Computed values

HSE06 on r2SCAN geometries run on amorphous In-Ga oxide (In:Ga = 2:1), O atom (bonded to 4 In; 2.99 Å from the defect) at interstitial H (charge -1; as H on metal; nearest metals Ga at 1.6 Å, In at 2.1 Å, In at 2.6 Å, In at 3.2 Å and In at 3.5 Å) (remark: such values missed their lab check; a learned potential made the glass; usually not the lowest form at this charge) finished: ¹⁷O quadrupole coupling constant (C_Q) = -2.30 MHz
LAK on r2SCAN geometries run on amorphous Ga-Zn oxide (Ga:Zn = 1:2), O atom (bonded to 4 Zn; 2.93 Å from the defect) at an O vacancy (charge +2; the missing O was bonded to 3 Zn; nearest metals Zn at 2.1 Å, Zn at 2.7 Å, Zn at 2.7 Å, Ga at 3.2 Å and Zn at 3.3 Å) (remark: such values missed their lab check; a learned potential made the glass; includes a lasting rearrangement of the glass) finished: ¹⁷O quadrupole coupling constant (C_Q) = 2.07 MHz
LAK on r2SCAN geometries run on Ga₂O₃ in the amorphous state, Ga atom (neighbours O at 1.82, 1.83, 1.87 and 1.88 Å; nearest metal Ga at 2.99 Å; 4.13 Å from the defect) at an O vacancy with one H 3.0 Å away (charge 0; as H on metal; the missing O was bonded to 3 Ga; the metals nearest to the vacant site are Ga at 1.2 Å, Ga at 1.8 Å, Ga at 2.5 Å, Ga at 3.1 Å and Ga at 3.2 Å) (remark: a learned potential made the glass; this form is never the stable one in HSE06) finished: l = 0 component of the spin population in the atom's PAW augmentation sphere = 0.002 electrons, p-electron spin moment of the atom within its PAW sphere = 0.002 electrons, atomic d spin population ρ_d within the PAW radius = 0.001 electrons
HSE06 run on substitutional Se replacing the dangling-bond N of the Ga3 back-bonded site near a SiO₂–polar GaN interface, depth 1.1 Å in the GaN, N-polar (000-1) face against SiO₂, interface 2 (remark: one site in one model; this method missed its lab check) finished: +1/0 trap level above the GaN valence band edge = 0.37 eV
HSE06 ΔSCF on r2SCAN geometries run on amorphous In-Zn-O with In:Zn = 1:2, O atom (neighbours Zn at 1.93 Å (which has 4 O), Zn at 1.96 Å (4 O), In at 2.17 Å (6 O), In at 2.35 Å (6 O)), sample 3, generated by quenching, no defect introduced (remark: not checked against measurements; a learned potential made the glass) finished: O 1s binding energy relative to the average for oxygen in the defect-free film = -0.17 eV
r2SCAN run on quartz-type germanium(IV) oxide, Si_Ge-Si_Ge complex, charge 0, C1 symmetry, local vibrational mode: the 14th highest of 16, in a phonon gap (remark: its lab check passed, but had no case like this) finished: vibrational isotope shift Δν in the harmonic approximation with both Si atoms of the complex changed from ²⁸Si to ³⁰Si = -2.2 cm^-1
r2SCAN+rVV10 on r2SCAN geometries run on fluorinated monoclinic HfO2(-111), with 18.3 F per nm², one impact of a neutral 50 eV Kr atom, incident along the normal, aimed at a point 0.1 Å from the highest Hf atom, on a line that passes 0.54 Å from F 1.8 Å above the top and 0.10 Å from Hf at the top, slab at 0 K, at the moment of the greatest force on the projectile (remark: not checked against measurements; one trajectory, not a mean) finished: potential energy U, with U = 0 for the slab at rest and the projectile infinitely far away = 18.93 eV
r2SCAN+rVV10//rev-vdW-DF2 run on Si₃H₈* scission to SiH₃SiH₂SiH₂* + H* on Si-terminated RhSi (011) (MnP structure type, axis convention b < a < c) precovered by 10.1 F nm⁻², supercell area of 1.58 nm² (remark: the same calculation in rev-vdW-DF2 missed its lab check on clean surfaces' barriers; the layer has a lower arrangement that the search missed; the surface itself rearranges; counts from the reactant's rearranged layer; may include a further rebuilding of the surface; a lower path, on which other bonds change too, may exist; the barrier may be too low, as DFT didn't follow the whole path; the clean surface was searched harder than the layer; DFT didn't follow the whole path; it binds differently on the clean surface) finished: transition-state energy relative to that on the clean surface, both referenced to the gas phase = 0.36 eV